When diffusion of the interstitial O along the Σ5 (310)[001] symmetric tilt grain boundary in θ-CuAl2 is calculated with DFT (r2SCAN) (remark: not checked against measurements), the energy change on moving the defect from bulk CuAl2 to the boundary (negative if energetically favourable) is -0.18 eV.
We ran RPBE on diffusion of the interstitial N along the coincidence interface of Al-terminated θ-CuAl2(001) with O-terminated α-quartz SiO2(0001) (matched at 3:5 surface cells, rotated by 15°, SiO2 strained by 3.5% and -0.4%) (remark: the same calculation in r2SCAN missed its lab check; an idealized interface; some host atoms leave their sites in the lowest form) and found that its energy change on moving the defect from bulk CuAl2 to the boundary (negative if energetically favourable) is -1.26 eV.